First-principles data

At the DFT-r2SCAN level, an In atom (bonded to 5 O; to 6 O without the defect; 3.65 Å from the defect) at an O vacancy (charge 0; the missing O was bonded to 2 In and 2 Zn; nearest metals In at 1.6 Å, In at 1.9 Å, Zn at 2.4 Å, Zn at 3.1 Å and Ga at 3.6 Å) in a-InGaZnO₄ at a low density of 5.53 g/cm³ (remark: such values missed their lab check, which had only other elements; a learned potential made the glass) shows a quadrupole coupling C_Q of ¹¹⁵In of -316 MHz and a field-gradient asymmetry η of 0.69.